Calculated properties

r2SCAN+DMFT at 600 K with no U on the anions gives GaVO3 in R-3 (double counting: following, bands: r2scan, kelvin: 600, wavelength: 633) a reflectivity at 633 nm (DMFT) of 15 %, a DMFT absorption coefficient at 633 nm of 4.3 per μm, a photon energy at which an insulator's DMFT absorption coefficient reaches 5 μm⁻¹ of 1.0 eV and a DMFT-calculated solar absorptivity at a film thickness of 200 nm of 59 %.
r2SCAN meta-GGA predicts that FeAlN2 in Pna21 (remark: without scattering by spins) has a lattice thermal conductivity along the a axis at 300 K from the Boltzmann transport equation with r2SCAN of 99.32 W m-1 K-1, a lattice thermal conductivity along the b axis at 300 K (BTE, r2SCAN) of 93.55 W m-1 K-1, a lattice thermal conductivity κ_L in the c direction at 300 K from the phonon BTE with the r2SCAN functional of 98.02 W m-1 K-1, a r2SCAN-BTE orientationally averaged lattice thermal conductivity at 300 K in the isotopically pure limit of 98.57 W m-1 K-1 and a LTC in the direction of easiest heat flow at 300 K from the phonon Boltzmann equation at the r2SCAN level of 99.32 W m-1 K-1.
r2SCAN meta-GGA predicts that andalusite (Al₂SiO₅) has a shear modulus of elasticity of 98 GPa and a tensile modulus of 243 GPa. Experiment gives it a shear modulus of 97.7 GPa (andalusite, single crystal, Reuss average from single-crystal constants, Brillouin scattering). Experiment gives Al2SiO5 (sillimanite, Pnma) a Young's modulus of 236 GPa (single crystal, isotropic average).
r2SCAN+rVV10 gives orthorhombic YTc₂Si in #63 an incompressibility of 121 GPa.
evGW0 predicts that orthorhombic MgAl₂GeN₄ in #31 has a calculated bandgap energy of 5.68 eV.
r2SCAN meta-GGA gives the (001) surface of Ta3Ge in Cmcm a γ_surf of 2.68 J m⁻².
r2SCAN meta-GGA predicts that orthorhombic Eu₃Cu₂In₉ in #71 has a heat of formation of -0.39 eV per atom.
r2SCAN meta-GGA gives Ni4Be2GeSi in P4/mmm a theoretical density of 7.23 g/cm3, an energy above the lowest-energy combination of other phases of 42 meV per atom, a crystal binding energy relative to isolated atoms of 4.74 eV per atom and a N(E_F) of 0.42 per eV per atom.
r2SCAN meta-GGA predicts that rhombohedral MoAl₂As₂S₂ in #160 has a theoretical density of 4.16 g/cm3, an energy above the lowest-energy combination of other phases of 45 meV per atom and a crystal binding energy relative to isolated atoms of 4.26 eV per atom.
r2SCAN meta-GGA predicts that orthorhombic MgCo₂O₄ in #62 has a lattice thermal conductivity along the a axis at 300 K from the Boltzmann transport equation with r2SCAN of 6.62 W m-1 K-1, a lattice thermal conductivity along the b axis at 300 K (BTE, r2SCAN) of 26.30 W m-1 K-1, a lattice thermal conductivity κ_L in the c direction at 300 K from the phonon BTE with the r2SCAN functional of 9.72 W m-1 K-1, a MFP below which phonons contribute 50% of κ_lat at 300 K (r²SCAN, BTE) of 23.4 nm, a r2SCAN-BTE orientationally averaged lattice thermal conductivity at 300 K in the isotopically pure limit of 14.43 W m-1 K-1 and a four-phonon (4ph) share of scattering among the phonons responsible for heat transport at 300 K from the Peierls–Boltzmann equation in r2SCAN of 8.6 %.
r2SCAN meta-GGA predicts that the (0001) facet of rhombohedral AgNbO₃ in #161 has a γ_surf of 0.90 J m⁻².
full matrix elements in PBEsol, on HSE06's bands predicts that zinc-blende AgI (carriers: holes) has a hole mobility calculated with full matrix elements of 43 cm² V⁻¹ s⁻¹.